{"formula": "tetragonal Cd5In2Te8", "sg": "I-4m2, no. 119", "xc": "r²SCAN+rVV10", "calculated bandgap energy [eV]": 1.11}
{"formula": "orthorhombic BaAu2SiSe4", "sg": "I222, no. 23", "xc": "HSE06 hybrid DFT", "calculated bandgap energy [eV]": 1.65}
{"formula": "Zn16InAl15O16N16", "sg": "Cm", "case": "no spin", "xc": "r²SCANh", "calculated bandgap energy [eV]": 3.11}
{"formula": "Ag2GaAlS4", "sg": "I-4", "xc": "HSE06 hybrid DFT", "calculated bandgap energy [eV]": 2.70}